DFT results

| Formula | Symmetry | Case | Functional | Remark | Result |
|---|---|---|---|---|---|
| zinc-blende InSb | F-43m | Mo on In's site, in the growth that favours it most, with chemical potentials relative to the elements of 0 eV for Mo and -0.38 eV for In | r²SCAN+rVV10 with HSE06 band edges | an unsure finite-size correction; not checked against measurements | formation energy in the +1 charge state with the Fermi level at the valence band maximum 2.06 eV; formation energy ΔE<sub>f</sub> with the Fermi level at the center of the bandgap 2.24 eV |
| gas-phase reaction Sn(hmds)2 + HF → SnF(hmds) + SiMe3(NHSiMe3) | - | hmds: bis(trimethylsilyl)amido | PBE0-D3(BJ) | not checked against measurements; the reactants first form a complex; the barrier from the reactants' complex may be much higher | single-step enthalpy barrier at 298 K from separated reactants -34.7 kJ mol⁻¹; Eyring activation entropy of one step at 298 K and 1 bar, with separated reactants as reference -146 J/(mol K) |
| reaction of adsorbed Al(C<sub>2</sub>H<sub>5</sub>)<sub>3</sub>Br with adsorbed TiBr<sub>3</sub> to give adsorbed Al(C<sub>2</sub>H<sub>5</sub>)<sub>2</sub>Br and adsorbed Ti(C<sub>2</sub>H<sub>5</sub>)Br<sub>3</sub> on Al-terminated γ-TiAl(110) | - | - | rev-vdW-DF2 | this method missed its lab check | barrier height from the separately adsorbed reactants 0.28 eV |
| cubic Al3 Lu1 | No. 221 | Al monovacancy | r²SCAN | this method missed its lab check on diffusion in compounds | migration energy ΔE<sub>m</sub> 0.92 eV; diffusion activation energy Q, E<sub>f</sub> + E<sub>m</sub>, stoichiometric composition at 300 °C 2.24 eV |
| the reaction Ta(CH3)4Cl* + H* → Ta(CH3)3Cl* + CH4* on Al-terminated Al3Ta(110) | - | - | rev-vdW-DF2 | this method missed its lab check; a lower path, on which other bonds change too, may exist; a lower minimum lies just before the saddle | barrier height from the separately adsorbed reactants 0.61 eV |
| polar orthorhombic (Pca21) ZrO2 with La on 3.12% of the cation sites, Al on 3.12% of the cation sites and compensating vacancies on 1.56% of the O sites | - | stress-free, one quasi-random Zr30LaAlO63 cell, uniform polarization reversal through the tetragonal structure | r²SCAN | the same calculation in r2SCAN+rVV10 missed its lab check; real films switch at far lower fields | ideal coercive field from the steepest point of the switching energy profile, forward 8.1 MV/cm; E<sub>c</sub> (intrinsic, max. path slope, backward) 6.1 MV/cm |
| isolated neutral N–In atom pair | - | lowest electronic state found, classical scattering by the repulsive part of the potential, by centre-of-mass energy | scalar-relativistic MP2 | not checked against measurements | momentum-transfer cross section at 100 eV 2.78 Å²; momentum-transfer cross section at 300 eV 1.63 Å²; momentum-transfer cross section at 1000 eV 0.812 Å²; momentum-transfer cross section at 3000 eV 0.363 Å² |
| wz-Al<sub>0.75</sub>Sc<sub>0.25</sub>N with a cation-site Ga concentration of 16.7% | - | (0001) film at +3% biaxial strain, one quasi-random Al28Sc12Ga8N48 cell, single domain | r²SCAN | not checked against measurements | stiffness tensor element c<sub>11</sub> 289 GPa; stiffness tensor element c<sub>12</sub> 115 GPa; stiffness tensor element c<sub>13</sub> 116 GPa; stiffness tensor element c<sub>33</sub> 196 GPa; stiffness tensor element c<sub>44</sub> 115 GPa |
| the aqueous oxidation of the Ge-Ge bond of GeH2(OH)-GeH3 (a cluster model of germanium) by peracetic acid | - | 3 further explicit waters, etchant at 1 mol/L, multistep oxidation | ωB97M-V/C-PCM//B3LYP-D4 | this method missed its lab check | ΔG of the reactant complex vs. separated reactants (25 °C) 26.0 kJ mol⁻¹; free energy of activation from the separated reactants to the first transition state at 25 °C (Ge–O bond formation with 4 hydrogen transfers) 92.7 kJ mol⁻¹; ΔG(INT) vs. separated reactants (adduct, 25 °C) 17.8 kJ mol⁻¹; ΔG of the product complex vs. separated reactants (25 °C) -354.0 kJ mol⁻¹ |
| gas-phase dissociation GaMe2(CH2Ph) → GaMe2 + CH2Ph | - | - | r²SCAN-D4//ωB97X-D3(BJ) | not checked against measurements | ΔE<sub>diss</sub>(0 K) 2.48 eV |
| transition state in the aqueous oxidation of the Si-H bond of Si(GeH3)3-H (a cluster model of SiGe) by peracetic acid | - | 3 further explicit waters, etchant at 1 mol/L, one-step oxidation; at this point: Si-O forms, H-O forms, Si-H breaks, O-O breaks and H transfer | B3LYP-D4/C-PCM | - | Si-H bond distance (bond to the leaving group) 1.590 angstrom; magnitude of the imaginary wavenumber 775 cm⁻¹; Si-O distance (forming bond) 2.941 angstrom; angle between the incoming and leaving groups at the reaction center 5 deg |
| cubic Li2 Mg1 Pb1 | No. 225 | - | RPBE + Boltzmann transport with electron-phonon scattering | the same calculation in r2SCAN missed its lab check | ρ<sub>ph</sub>(295 K) 20.9 μΩ·cm; EMFP at 295 K (ρλ product / phonon-limited resistivity) 8.29 nm |
| amorphous-phase Si<sub>4</sub>O<sub>5</sub>N<sub>2</sub> | - | reaction Si-O + H2O → Si-OH + H-O of one molecule with one Si-O bond, lowest found in a search over such bonds | PBE0-D3(BJ) on r²SCAN+rVV10 geometries | barely checked against measurements; a learned potential made the glass; probably about 0.2 eV too low, to judge by coupled cluster on molecules | energy of the activated complex relative to the free gas and the bare glass -0.01 eV |
| AlMe2Cl adsorbed on Ru(0001), with a quarter layer of O in hcp hollows (2×2) | - | coverage 0.99 per nm², intact | r²SCAN+rVV10 | not checked against measurements | E(adsorbate/surface) − E(surface) − ½E([AlMe2Cl]2) -1.62 eV |
| monoclinic (P21/c) ZrO2 with Al on 12.5% of the cation sites and compensating vacancies on 3.12% of the O sites, with the dopants filling adjacent cation planes in turn, normal to the polar phase's b axis | - | stress-free, Zr28Al4O62 cell | LDA | not checked against measurements | shortest cell edge in the pseudocubic setting 5.072 angstrom; length of the middle pseudocubic axis 5.104 angstrom; longest edge of the pseudocubic cell 5.262 angstrom |
| Ruddlesden-Popper Sr3Ti2O7 with 2 Al for Ti and 1 O vacancy in 2 formula units | - | lowest arrangement found, stress-free, space group Cmmm, the ideal Ruddlesden-Popper cell's axes a ≤ b | LDA | the same calculation in PBEsol on the r2SCAN+rVV10 structure missed its lab check | electronic contribution to the permittivity along a 4.42; ion-clamped dielectric constant along b 4.42; optical permittivity ε<sub>∞</sub> along c 4.54 |
| unsupported (001) nanosheet comprising 6 cationic layers of orthorhombic Pca21-Hf<sub>0.5</sub>Zr<sub>0.5</sub>O<sub>2</sub> | - | polar axis c, Hf and Zr in alternate planes, 1×2 cell, with 2 × (OH⁻ added on the positive face and H⁺ added on the negative face) per 53 Å² cell | r²SCAN+rVV10 | not checked against measurements | ratio of mid-film to bulk polar displacement along the bulk polar direction 108 %; mid-film cation–anion polar displacement (in-plane magnitude) 0.013 angstrom; relative cation–anion displacement at the centre of the film (positive for cations shifted towards the positive surface) 0.312 angstrom |
| flake-C10 adsorbed on Mo(110) | - | flake-C10: two fused rings of six bare carbon atoms | rev-vdW-DF2 | - | nearest-neighbour C_ads–Mo_surf distance 2.16 angstrom; maximum C-C bond length within the adsorbate 1.49 angstrom |
| amorphous In-Ga-Zn oxide (In:Ga:Zn = 3:1:1) | - | O atom (neighbours Ga at 1.83 Å (which has 4 O), Zn at 2.02 Å (4 O), In at 2.22 Å (5 O), In at 2.41 Å (6 O); 3.08 Å from the defect) at an O vacancy (charge +2; the missing O was bonded to 2 In, 1 Ga and 1 Zn; nearest metals Zn at 2.1 Å, In at 2.5 Å, In at 2.5 Å, Ga at 2.7 Å and In at 3.5 Å), 1 eV broadening, energy scale calibrated to ZnO's measured peak | r²SCAN with a full core hole | such values missed their lab check; a learned potential made the glass; includes a lasting rearrangement of the glass | oxygen K-edge photoabsorption onset (defined by σ reaching 0.25 Mb) 532.17 eV; centroid energy of the O K-edge absorption spectrum between 528 and 548 eV 538.41 eV; E<sub>peak</sub> (O K-edge XAS, peak 1 of 2) 535.0 eV; O K-edge XAS peak position (peak 2 of 2) 541.7 eV |
| attack of aqueous F⁻, accompanied by NH<sub>4</sub>⁺, on SiO<sub>2</sub> (modeled by the SiF<sub>3</sub>-OSi(OH)<sub>3</sub> cluster) with rupture of the Si–O bond | - | 3 further explicit waters, etchant at 1 mol/L, its parts already together, associative path | r²SCAN-D4/SMD//B3LYP-D4 | this method missed its lab check | ΔG of the reactant complex vs. separated reactants (25 °C) -1.0 kJ mol⁻¹; G<sub>rel</sub> of the 1st TS (forming Si–F bond, 25 °C, zero at separated reactants) 4.1 kJ mol⁻¹; Gibbs free energy of the first intermediate (adduct) relative to the separated reactants at 25 °C -40.0 kJ mol⁻¹; G(TS2) − ΣG(isolated reactants) for the Si–O bond-forming step at 25 °C -17.7 kJ mol⁻¹; Gibbs free energy of the second intermediate (adduct) relative to the separated reactants at 25 °C -33.6 kJ mol⁻¹; G<sub>rel</sub> of the 3rd intermediate (adduct, T = 25 °C, zero at isolated reactants) -8.7 kJ mol⁻¹ |
| a-InZnO (In:Zn = 1:2) | - | In atom (with a share of the trapped electrons; neighbours O at 2.16, 2.16, 2.16 and 2.25 Å; nearest metal Zn at 2.87 Å; 1.77 Å from the defect) at an O vacancy (charge 0; the missing O was bonded to 2 In and 2 Zn; nearest metals Zn at 1.7 Å, In at 1.8 Å, In at 2.1 Å, Zn at 2.9 Å and Zn at 3.5 Å) | r²SCAN | not checked against measurements; a learned potential made the glass; it may ionize in a larger cell; with the core hole its sign may differ | initial-state indium 1s core-electron binding energy minus its mean value in the film without defects 0.04 eV; initial-state indium 1s core-electron binding energy minus that of the same atom without the defect 0.34 eV |
| Si2N2O | Cmc21 | C on N's site next to interstitial H, charge -1, spin 1/2, about C1 symmetry, nucleus: N with 3 Si at 1.68 to 1.74 Å, 2.27 Å from the atom with the most spin | PBEsol on HSE06 geometries | this charge is never the stable one | ¹⁴N Fermi contact hyperfine constant 8.43 MHz; ¹⁴N dipolar HFCC A<sub>dip</sub> (A∥ = A<sub>iso</sub> + 2A_dip) 1.71 MHz; C<sub>Q</sub>(¹⁴N) -1.73 MHz; spin-up minus spin-down electron count in the atom's Voronoi cell 0.034 electrons |
| formation of Al(CH<sub>2</sub>)(CH<sub>3</sub>)<sub>2</sub> and H<sub>2</sub>O from Al(CH<sub>3</sub>)<sub>3</sub> and OH via gas-phase abstraction | - | - | transition-state theory with Eckart tunneling on PBE0-D3(BJ)//ωB97X-D3(BJ) | in ωB97M-V at 300 °C it's limited by collisions, so only an upper bound; overstated, as the saddle lies below the reactants; the pair may be trapped as a complex | log₁₀ of the rate coefficient in cm³ molecule⁻¹ s⁻¹ at 100 °C in the high-pressure limit -9.2; log₁₀ of the rate coefficient in cm³ molecule⁻¹ s⁻¹ at 200 °C in the high-pressure limit -9.2; log₁₀ of the rate coefficient in cm³ molecule⁻¹ s⁻¹ at 300 °C in the high-pressure limit -9.1; log₁₀ of the rate coefficient in cm³ molecule⁻¹ s⁻¹ at 400 °C in the high-pressure limit -9.1 |
| α-cristobalite SiO2(101) with 4.9 F per nm² | - | etch step (*O)3SiF + ClF3(g) → (*O)2SiF2 + *OClF2 (ClF3 breaking the Si-O back bond), 1.63 nm² cell | rev-vdW-DF2//r²SCAN+rVV10 | r2SCAN+rVV10 missed its lab check on barriers; a lower path may exist; other bonds change too | reverse activation energy -0.01 eV |